Calculated properties

Formula & Symmetry & System & Theory & Result \\
\hline
Ge4S5Se3 & P3m1 & +2.4% shear strain between [1-100] and [0001] & PBE+D3(BJ) & average nearest-neighbor distance ⟨d$_{NN}$⟩ 2.466 Å; shortest Se–X distance (X in the first shell) 2.526 Å; largest Se–ligand distance in the first coordination shell 2.544 Å \\
Al$_{4}$HfZrC$_{5}$ & R3m & -3% biaxial strain in the (11-20) plane, other dimensions held & DFT-PBE & average nearest-neighbor distance ⟨d$_{NN}$⟩ 2.039 Å; shortest C–X distance (X in the first shell) 1.897 Å; largest C–ligand distance in the first coordination shell 2.355 Å \\
SnSSe & - & ultrathin sheet & DFT-PBE & average nearest-neighbor distance ⟨d$_{NN}$⟩ 2.640 Å; vertical height h between the lowest and highest atoms 3.237 Å; lattice parameter along the a axis 3.782 Å; lattice constant b 6.535 Å; ⟨d⟩ from the Sn site to its 6 NNs 2.668 Å \\
AlNbO$_{4}$ (aluminum niobate) & P$\bar{4}$m2 & on the lattice of ScNbO4 & DFT-PBEsol & average nearest-neighbor distance ⟨d$_{NN}$⟩ 1.935 Å; ⟨d⟩ from the Al site to its 4 NNs 1.942 Å \\